Calculated properties

With r²SCAN, we obtain for Nb1 O4 Ti1(100) [I-4m2] (7.8 Å slab) a mean distance to the nearest neighbour of 1.890 Å, a distance between the film's outermost nuclei of 6.239 Å and a shortest distance between two atoms of 1.807 Å.